{"formula": "C9H10N3O9Sm", "sg": "P-1", "xc": "r2SCAN+rVV10 shifted to the HSE06 gap", "refractive index at 589 nm (at 47° from a)": 1.54, "refractive index at 589 nm (at 14° from c)": 1.83, "refractive index at 589 nm (at 55° from a)": 1.94}
{"formula": "K3SmTb2O6", "sg": "C2/m", "xc": "r2SCAN", "volume [Å³/atom]": 17}